{"compound": "CaAu2AgZn2", "space_group": "P-3m1", "method": "mBEEF", "near-Fermi-level density of states (DOS, window half-width ≈ 0.2 eV) [states/eV per atom]": 0.320}
{"compound": "Ir3Cr", "space_group": "No. 221", "method": "DFT (r2SCAN)", "near-Fermi-level density of states (DOS, window half-width ≈ 0.2 eV) [states/eV per atom]": 0.661, "average band velocity magnitude at E_F [10⁵ m/s]": 5.983, "spin polarization near E_F [%]": 41.32, "maximum atom-resolved spin moment [Bohr magnetons]": 2.409}
{"compound": "AlIn2Y", "space_group": "No. 123", "method": "hybrid DFT (HSE06)", "remark": "doubtful", "near-Fermi-level density of states (DOS, window half-width ≈ 0.2 eV) [states/eV per atom]": 0.450, "average band velocity magnitude at E_F [10⁵ m/s]": 5.656}
{"compound": "Ru2RhNiAl4", "space_group": "Pmm2", "system": "-1% uniaxial strain along [100]", "method": "hybrid DFT (HSE06)", "near-Fermi-level density of states (DOS, window half-width ≈ 0.2 eV) [states/eV per atom]": 0.153, "strain energy per atom [meV per atom]": 1.271, "uniaxial normal stress (compression negative) [GPa]": -3.230}
{"compound": "PtNb7", "space_group": "No. 139", "method": "DFT (r2SCAN)", "near-Fermi-level density of states (DOS, window half-width ≈ 0.2 eV) [states/eV per atom]": 0.739}
{"compound": "A15 SnNb3", "system": "under uniaxial strain of +1.6% in the [001] direction, other dimensions fixed", "method": "DFT (LDA)", "near-Fermi-level density of states (DOS, window half-width ≈ 0.2 eV) [states/eV per atom]": 1.409}
{"compound": "AlSc2", "space_group": "No. 139", "method": "DFT (LDA)", "near-Fermi-level density of states (DOS, window half-width ≈ 0.2 eV) [states/eV per atom]": 0.929, "average band velocity magnitude at E_F [10⁵ m/s]": 2.546}
{"compound": "NbIr2Cu", "space_group": "P4/mmm", "method": "DFT (LDA)", "near-Fermi-level density of states (DOS, window half-width ≈ 0.2 eV) [states/eV per atom]": 0.246, "average band velocity magnitude at E_F [10⁵ m/s]": 5.085}
{"compound": "AlNiCuHf", "space_group": "No. 216", "method": "DFT (r2SCAN)", "near-Fermi-level density of states (DOS, window half-width ≈ 0.2 eV) [states/eV per atom]": 0.408, "average band velocity magnitude at E_F [10⁵ m/s]": 4.327, "orientationally averaged unscreened plasma frequency [eV]": 3.887, "mean ρ_0 × λ over crystal directions [10⁻¹⁶ Ω m²]": 15.49}
{"compound": "Ag2LaSrP2", "space_group": "No. 164", "method": "DFT (r2SCAN)", "near-Fermi-level density of states (DOS, window half-width ≈ 0.2 eV) [states/eV per atom]": 0.342}
{"compound": "Cu2YMg", "space_group": "No. 225", "system": "keeping the MgScCu2 lattice", "method": "DFT-PBEsol", "near-Fermi-level density of states (DOS, window half-width ≈ 0.2 eV) [states/eV per atom]": 0.755, "average band velocity magnitude at E_F [10⁵ m/s]": 4.650}
{"compound": "CuMo", "space_group": "No. 51", "method": "DFT (r2SCAN)", "near-Fermi-level density of states (DOS, window half-width ≈ 0.2 eV) [states/eV per atom]": 0.683, "average band velocity magnitude at E_F [10⁵ m/s]": 3.952}
{"compound": "Cd2OTe", "space_group": "I-42d", "method": "optB88-vdW", "near-Fermi-level density of states (DOS, window half-width ≈ 0.2 eV) [states/eV per atom]": 0.138}
{"compound": "PtRh2Ru", "space_group": "No. 119", "method": "r²SCAN+rVV10", "near-Fermi-level density of states (DOS, window half-width ≈ 0.2 eV) [states/eV per atom]": 1.160, "average band velocity magnitude at E_F [10⁵ m/s]": 4.635}
{"compound": "Zn2BaGeSi", "space_group": "No. 107", "method": "LDA (VWN)", "near-Fermi-level density of states (DOS, window half-width ≈ 0.2 eV) [states/eV per atom]": 0.204}
{"compound": "InNdOSe2", "space_group": "No. 129", "method": "DFT-PBEsol", "near-Fermi-level density of states (DOS, window half-width ≈ 0.2 eV) [states/eV per atom]": 1.308, "spin polarization near E_F [%]": 90.53, "maximum atom-resolved spin moment [Bohr magnetons]": 2.834}